DFT results

low-density a-InGaZnO<sub>4</sub> model with ρ = 5.24 g·cm⁻³, O atom (bonded to 2 In and 1 Zn at 1.90 to 2.09 Å), defect-free, quenched sample 5; LAK on r2SCAN geometries (remark: such values missed their lab check; a learned potential made the glass); ¹⁷O C_Q: 4.10 MHz